Computed values

Hf-Ru-Ga compound HfRuGa5 in P4/mmm, No. 123, scandium incorporated on the hafnium sublattice, on 1 of 4 sublattice sites / HSE06 / electronic density of states near the Fermi level (within about 0.4 eV): 0.271 states/eV per atom
Sc-Cu-Sn compound Sc2Cu2Sn in Cmmm, No. 65, (1 1 0) slab, 15.8 Å thick film / vdW-DF3-opt1 (remark: doubtful: it includes the strain energy of another functional's geometry) / surface energy σ: 1.64 J m⁻²